With r2SCAN meta-GGA, we obtain for FeBe3 in P63/mmc a calculated electronic band gap of 0.00 eV.
With r2SCAN+U, we obtain for manganese(III) fluoride in Cmmm a calculated electronic band gap of 0.00 eV.
Calculations on lanthanum lutetium oxide in C2/m with HSE06 hybrid DFT yield a calculated electronic band gap of 5.41 eV. Measurements on LaLuO3 (perovskite, Pnma) find an optical gap of 5.6 eV.
With r2SCAN+rVV10, we obtain for copper iron bromide (CuFeBr$_{4}$) in P$\bar{4}$2c a calculated electronic band gap of 0.80 eV.
With HSE06 hybrid DFT, we obtain for cesium silver sulfide (CsAg$_{3}$S$_{2}$) in R$\bar{3}$m a calculated electronic band gap of 2.59 eV.
Calculations on silver manganese iron selenide (AgMn$_{2}$FeSe$_{4}$) in I$\bar{4}$2m with r2SCAN meta-GGA yield a calculated electronic band gap of 0.75 eV.
Calculations on barium zinc fluoride (Ba$_{2}$ZnF$_{6}$) in Fm$\bar{3}$m with HSE06 hybrid DFT yield a calculated electronic band gap of 7.49 eV.
With r2SCAN+U, we obtain for Na2MnF4 in Pbam a calculated electronic band gap of 3.69 eV.
With r2SCAN meta-GGA, we obtain for ScNaP$_{2}$Se$_{6}$ in R3 a calculated electronic band gap of 2.44 eV.
With r2SCANh, we obtain for actinium gallium oxide (AcGaO$_{3}$) in Pm$\bar{3}$m a calculated electronic band gap of 4.92 eV.
Calculations on SnPbTeSe in R3m with HSE06 hybrid DFT yield a calculated electronic band gap of 0.41 eV.
With HSE06 hybrid DFT, we obtain for Y3ThPSe5 in P21/m a calculated electronic band gap of 0.54 eV.